Calculated properties

| formula | symmetry | method | result |
|---|---|---|---|
| Ba2CuAsP | Pmmn | r2SCAN+rVV10 | interband ε2 at 0.5 eV 9.7; interband ε2 at 0.75 eV 8.9; interband ε2 at 1 eV 4.0; interband ε2 at 1.25 eV 2.0; interband ε2 at 1.5 eV 8.2; interband ε2 at 2 eV 6.0 |
| Y3Ni2Ga7 | Cmmm | DFT (r2SCAN) | interband ε2 at 0.5 eV 41; interband ε2 at 0.75 eV 41; interband ε2 at 1 eV 39; interband ε2 at 1.25 eV 41; interband ε2 at 1.5 eV 35; interband ε2 at 2 eV 15 |
| RbK3(TeO3)2 | P-3 | DFT (r2SCAN) | calculated minimum direct band gap with spin-orbit coupling 4.08 eV |
| rhombohedral ZrTiNi2 | R-3m | DFT (r2SCAN) | Vzz at the Zr nucleus -9.51 ×10²¹ V/m²; ηQ(Zr) 0.00; Zr quadrupolar coupling constant CQ (absolute value) 40.5 MHz; highest ν_NQR(Zr) 12.1 MHz; Vzz at the Ti nucleus 7.85 ×10²¹ V/m²; ηQ(Ti) 0.00 |
| monoclinic Na3MgIr2O6 | C2/m | DFT (r2SCAN) | calculated minimum direct energy gap 0.64 eV; calculated Eg^SOC 0.46 eV |
| Nd3Pt4 | R-3 | DFT (r2SCAN) | 5d orbital population per Nd atom (occupied states) 2.1; normalized first moment of the occupied Nd 5d projected density of states about EF -3.12 eV; 5d orbital population per Pt atom (occupied states) 9.0; normalized first moment of the occupied Pt 5d projected density of states about EF -3.15 eV |
| rhombohedral CaScMg2Au4 | R-3m | DFT (r2SCAN) | ηQ(Mg) 0.00; Mg quadrupolar coupling constant CQ (absolute value) 1.65 MHz; highest ν_NQR(Mg) 0.494 MHz |
| monoclinic NaNi3O6 | C2/m | r2SCAN+U | enthalpy of formation -1.04 eV/atom |
| hexagonal Na3Ca3AlSb4 | P63mc | r2SCAN+SOC | SOC-induced valence-band spin splitting 0.00 meV; VB spin-splitting coefficient α 0.06 eV Å; conduction-band spin splitting 0.00 meV; CB spin-splitting coefficient α 0.07 eV Å |
| monoclinic Na2SrNpBr8 | P2/m | r2SCAN+rVV10 | total magnetic moment per atom 0.25 μB/atom |
| Rb3La3NpSe8 | R-3m | r2SCAN+rVV10 | largest sphere-integrated spin magnetisation 3.07 μB |
| cubic YScPdAg | F-43m | DFT (r2SCAN) | reflectance (λ = 450 nm) 21 %; reflectance (λ = 550 nm) 52 %; reflectance (λ = 633 nm) 55 %; reflectance (λ = 650 nm) 55 % |